DFT results

PBE0 predicts that ScIn2Al3N6 (P3m1) (remark: doubtful: it includes the strain energy of another functional's geometry) has an energy of mixing from InAlN2 and ScAlN2 in the P3m1 structure of 2.205 meV/atom.